Within r2SCAN+D4, RbKAgSb (space group Ama2) (remark: doubtful: it includes the strain energy of another functional's geometry) is found to have an alloy formation enthalpy from the Cmcm parent compounds Rb2AgSb and K2AgSb of 5.633 meV atom⁻¹.